Computed values

A Zn atom (bonded to 4 O; 3.04 Å from the defect) at an O vacancy holding one H (charge -1; as H on metal; the missing O was bonded to 2 In and 1 Ga; nearest metals Ga at 2.0 Å, In at 2.6 Å, In at 2.9 Å, Ga at 2.9 Å and Zn at 3.3 Å) in a-InGaZnO4 at a low density of 5.53 g/cm³ was studied in HSE06 on r2SCAN geometries (remark: such values missed their lab check; a learned potential made the glass; metals trap two of the electrons, and in HSE06 such forms are almost never as stable as charge +1), where its quadrupole coupling C_Q of ⁶⁷Zn equals 21.8 MHz.